DFT results

- cubic InAgSc2 (Fm-3m): DFT (r2SCAN) density 6.10 g/cm³, energy above competing phases 1 meV/atom, cohesive energy 3.76 eV/atom, states at Fermi level 0.61 per eV per atom
- Ga8RuTa7F48 (P1): DFT (r2SCAN) density 4.66 g/cm³, energy above competing phases 164 meV/atom, cohesive energy 4.91 eV/atom